We ran r2SCAN on tetragonal KNaNdTaO5 in P4/nmm, tetragonal (at 300 K) and found that its κph ∥ a is 3.1 W/mK, its phonon thermal conductivity along b is 3.1 W/mK and its lattice thermal conductivity along the c axis is 2.0 W/mK. We ran r2SCAN+U on trigonal La3MnGa5O14 in P321, trigonal (at 300 K) and found that its lattice contribution to the thermal conductivity is 1.5 W/mK, its lattice contribution to thermal conductivity in the isotopically pure limit is 1.5 W/mK, its lattice contribution to the thermal conductivity with 100 nm grains is 1.4 W/mK, its lattice component of thermal diffusivity is 0.62 mm²/s, its volumetric heat capacity at constant volume is 2.46 MJ/(m³ K) and its heat-capacity-weighted anharmonic linewidth-to-frequency ratio in percent is 4.6. We ran r2SCAN+rVV10 on rhombohedral MnSeS in R3m, rhombohedral (at 300 K) and found that its lattice contribution to the thermal conductivity is 26 W/mK, its lattice contribution to thermal conductivity in the isotopically pure limit is 27 W/mK, its lattice contribution to the thermal conductivity with 100 nm grains is 14 W/mK, its lattice component of thermal diffusivity is 14 mm²/s, its volumetric heat capacity at constant volume is 1.89 MJ/(m³ K) and its heat-capacity-weighted anharmonic linewidth-to-frequency ratio in percent is 0.41. When trigonal HfZr2Se6 in P-3m1, trigonal (at 600 K) is calculated with r2SCAN+rVV10, the lattice contribution to the thermal conductivity is 3.4 W/mK, the lattice contribution to thermal conductivity in the isotopically pure limit is 3.4 W/mK, the lattice contribution to the thermal conductivity with 100 nm grains is 2.5 W/mK, the lattice component of thermal diffusivity is 2.1 mm²/s, the volumetric heat capacity at constant volume is 1.61 MJ/(m³ K) and the heat-capacity-weighted anharmonic linewidth-to-frequency ratio in percent is 5.0.